DFT results

Compound; Space group; System; Theory; Activation energy of Cu's diffusion in the perfect crystal, in dynamics under a universal potential [eV]
Cu9Tl2Se6; P4/mmm; element: Cu, temperature: 600, vacancies: 0; PET-MAD, by classical dynamics; 0.25
K2Cu9S7; Imm2; element: Cu, temperature: 600, vacancies: 0; PET-MAD, by classical dynamics; 0.30